| compound | case | functional | d-orbital spin population in the atom's PAW sphere [electrons] |
|---|---|---|---|
| anatase (TiO$_{2}$) | oxygen-site nitrogen neighboring titanium-site aluminum, charge +1, spin 1/2, about Cs symmetry, nucleus: Ti with 6 O at 1.82 to 2.16 Å, 3.13 Å from the atom with the most spin | HSE06 | 0.001 |